Calculated properties

At the r2SCAN+U level, ZnMnTi2O6 (space group R3) (at 600 K) shows a lattice thermal conductivity within one 100 nm grain (a) of 2.9 W/(m K), a lattice thermal conductivity within one 100 nm grain (b) of 2.9 W/(m K) and a lattice thermal conductivity within one 100 nm grain (c) of 2.2 W/(m K).